Within DFT-LDA, RP-phase Sr3Ti2O7 (I4/mmm phase under -1% (001) epitaxial strain, Ruddlesden-Popper aristotype axes chosen so that a ≤ b) (remark: the same calculation in r2SCAN+rVV10 missed its lab check; its symmetry isn't settled; r2SCAN+rVV10 missed a lab check of how strain shifts anatase's soft mode) is found to have a frequency of the a-polarised soft phonon of 149 cm-1, a wavenumber of the soft transverse optical phonon polarised along b of 149 cm-1, a frequency of the soft mode polarized along c of 198 cm-1, a soft-mode fraction of the ionic dielectric tensor component ε_ion,aa of 0.32, a relative weight of the soft mode in the phonon part of the permittivity (E ∥ b) of 0.32 and a relative contribution of the soft mode to the lattice dielectric constant along c of 0.37. Within DFT (r2SCAN), a platinum-vacancy complex (V(Nb)–Pt(Nb)) in niobium (in the lowest-energy configuration along its migration path) (remark: the same calculation in PBEsol missed its lab check) is found to have a V_rel of -11.8 Å^3.